Computed values

Compound & Symmetry & System & Theory & Remark & Largest spin moment on one atom [μB] \\
\hline
RbAmO2F2 & R-3m & (11-20) surface, 8.5 Å film & HSE12s & - & 3.603 \\
CsGdS$_2$ & R$\bar{3}$m & - & optPBE-vdW & - & 6.757 \\
K$_3$ReH$_6$ & Fm$\bar{3}$m & - & r2SCAN & - & 1.924 \\
Sc2IrBiO8 & Cmmm & - & BEEF-vdW & not the ground state & 1.075 \\
MgVO$_3$ & Cmcm & - & r2SCAN & - & 0.789 \\
perovskite potassium vanadium trifluoride & Pm$\bar{3}$m & - & r2SCAN+rVV10 & not the ground state & 2.405 \\
NaVF$_4$ & P2$_1$/c & (001) surface, 11.0 Å thin film & PBEsol & - & 1.632 \\
SrMoGeO$_5$ & C2/c & - & r2SCAN & - & 1.206 \\
IrCo2Al & P4/mmm & (110) surface, 5.5 Å film & HSE06 & - & 1.969 \\
Zr$_3$GeO$_8$ & I$\bar{4}$2m & rhenium dopant on a germanium site (Re$_{Ge}$), sublattice concentration 1/4 & optB86b-vdW & doubtful: differences from other cells or methods may come from unequal k-meshes, smearings or other settings & 0.758 \\
wolframite-type nickel tungstate & - & (010) surface, 16.9 Å thin film & vdW-DF & not the ground state & 1.574 \\
PbCuF4 & C2/m & (010) surface, 5.7 Å film & LDA+U & - & 0.729 \\